[r²SCAN] Ir₂MgTi₂, (101)-oriented film, thickness: approx. 11 Å, indexing: ordered cell, substitution: Rh for outermost Ir: work function = 3.7 eV
[r²SCAN] CrKO₆Os (112̄0) [P312, #149], slab thickness = 5.1 Å (remark: not the ground state): computed bandgap = 1.7 eV